DFT results

Within HSE06 ΔSCF on r2SCAN geometries, an In atom (with a share of the trapped electrons; neighbours O at 2.17, 2.20 and 2.20 Å; nearest metal Zn at 2.54 Å; 2.87 Å from the defect) at an O vacancy (charge 0; the missing O was bonded to 2 In, 1 Ga and 1 Zn; nearest metals Ga at 2.0 Å, Zn at 2.5 Å, In at 2.6 Å, In at 2.9 Å and Zn at 3.3 Å) in low-density amorphous InGaZnO4 (4.75 g/cm³) (remark: not checked against measurements; a learned potential made the glass) is found to have a ΔBE(In 3d) relative to the In mean in the defect-free film of -0.36 eV. An In atom (neighbours O at 2.15, 2.16, 2.18, 2.22, 2.22 and 2.27 Å; nearest metal In at 3.25 Å; 2.56 Å from the defect) at interstitial H (charge +1; as a hydroxyl; nearest metals In at 2.5 Å, In at 2.6 Å, In at 2.8 Å, In at 2.9 Å and In at 2.9 Å) in amorphous indium-gallium oxide (3:1 In:Ga) was studied in HSE06 ΔSCF on r2SCAN geometries (remark: not checked against measurements; a learned potential made the glass; without the cell's charged background, about 0.2 eV higher per unit of positive charge), where its ΔBE(In 3d) relative to the In mean in the defect-free film equals 0.25 eV. An In atom (bonded to 4 O at 2.08 to 2.29 Å and 1 In at 3.00 Å; 2.0 Å from the defect's centre; 6.0 Å into the amorphous InGaZnO4 from the interface) at an O vacancy (charge 0; 6.4 Å into the amorphous InGaZnO4 from the interface) in a stack of a-Al2O3-coated a-InGaZnO4 was studied in r2SCAN ΔSCF on HSE06 geometries (remark: atoms' shifts narrowly missed their lab check; one small model of the interface), where its In 3d BE shift vs. the same atom without the defect equals -0.34 eV. Within r2SCAN ΔSCF, an In atom (with a share of the trapped electrons; neighbours O at 2.11 and 2.18 Å; nearest metal In at 2.83 Å; 1.76 Å from the defect) at an O vacancy holding one H (charge -1; as H on metal; the missing O was bonded to 2 In and 1 Ga; nearest metals In at 1.8 Å, In at 2.1 Å, Ga at 2.1 Å, In at 3.7 Å and Ga at 3.7 Å) in amorphous In-Ga oxide (In:Ga = 1:1) (remark: not checked against measurements; a learned potential made the glass; metals trap two of the electrons, and in HSE06 such forms are almost never as stable as charge +1; without the cell's charged background, about 0.2 eV higher per unit of positive charge) is found to have a ΔBE(In 3d) relative to the In mean in the defect-free film of -0.31 eV.